HSE06 run on orthorhombic Gd4GeO8 (space group #62) finished: calculated electronic band gap = 4.94 eV
r2SCAN+rVV10 run on C20H16N4O16Pr2 (space group P-1) (remark: 4f levels left out) finished: calculated electronic band gap = 3.56 eV
HSE06 run on monoclinic K2MnRh2S6 (space group #12) finished: calculated electronic band gap = 1.57 eV
HSE06 run on hexagonal NaTaS2 (space group #194) finished: calculated electronic band gap = 1.04 eV
HSE06 run on triclinic K2TlTiBr6 (space group #2) finished: calculated electronic band gap = 2.51 eV
HSE06 run on tetragonal KVCl2F (space group #123) finished: calculated electronic band gap = 3.81 eV
r²SCAN run on Nb3MnFe8 (space group R3m) finished: calculated electronic band gap = 0.00 eV
HSE06 run on rhombohedral NaPaAs2 (space group #166) finished: calculated electronic band gap = 1.78 eV
HSE06 run on monoclinic copper zinc silicon sulfide (Cu2ZnSiS4) (space group #7) finished: calculated electronic band gap = 3.06 eV; vs expt.: Cu2ZnSiS4 (orthorhombic, wurtzite-derived, Pmn21): band gap = 3.04 eV
r2SCAN+U run on rhombohedral KU2(PO4)3 (space group #167) finished: calculated electronic band gap = 1.84 eV
HSE06 run on rhombohedral K2Mg(SeO3)2 (space group #166) finished: calculated electronic band gap = 6.08 eV
HSE06 run on PbFCl-type barium fluoroiodide finished: calculated electronic band gap = 4.98 eV
r²SCAN run on trigonal Cs3NaHg2H8 (space group #164) finished: calculated electronic band gap = 3.39 eV
HSE06 run on Be2(BO3)I (space group R-3c) finished: calculated electronic band gap = 4.96 eV
HSE06 run on orthorhombic Cs3OsH7 (space group #42) finished: calculated electronic band gap = 3.38 eV
r²SCAN run on Cr3Pd12Ag (space group P4/mmm) finished: calculated electronic band gap = 0.00 eV
HSE06 run on rhombohedral Tl2Ti(IO3)6 (space group #148) finished: calculated electronic band gap = 3.74 eV
HSE06 run on cubic SrMnF6 (space group #225) finished: calculated electronic band gap = 5.80 eV
r²SCAN run on monoclinic KSb(SO4)2 (space group #14) finished: calculated electronic band gap = 4.88 eV
r²SCAN run on tetragonal Fe5Zn2Al (space group #139) finished: calculated electronic band gap = 0.00 eV
r²SCAN run on monoclinic Li4CrTi3S8 (space group #8) finished: calculated electronic band gap = 0.18 eV
r²SCAN run on Ra2InO3Cl (space group P4/nmm) finished: calculated electronic band gap = 2.26 eV
r²SCAN run on orthorhombic Hf5Zr5Ga6 (space group #38) finished: calculated electronic band gap = 0.00 eV
r²SCAN run on Ni3IrCu2 (space group Fddd) finished: calculated electronic band gap = 0.00 eV